## tetragonal WSiC2 (space group P-4m2, tetragonal)
DFT (LDA) results
atomic volume: 11 A^3/atom